[WC] Cd₃Te₃O₁₀ (P2₁) (remark: doubtful: it includes the strain energy of another functional's geometry): formation enthalpy = -1.11 eV atom⁻¹
[PET-OMat-S (machine-learned potential)] ordered Mg₀.₅Cd₀.₂₅Zn₀.₂₅O (P3m1), P3m1 order with 30% unlike pairs: total energy with respect to the P3m1 configuration with 40% unlike-atom pairs = 0.234 meV atom⁻¹
[DFT (LDA)] ordered Sn₀.₅Si₀.₅C (P6₃mc), +1.5% shear strain between [1-100] and [0001] (remark: doubtful): conduction-band effective mass = 0.32 m0
[MACE-MPA-0 (machine-learned potential)] ordered MnSe₀.₅Te₀.₅ (P-6m2): compression modulus = 45 GPa